Calculated properties

When Ag at the Cu position in monoclinic Ni2CuBi4 (space group P21/m, #11) (1 in 4) is calculated with optPBE-vdW, the density of states within about 0.4 eV of the Fermi level is 0.404 states/eV per atom.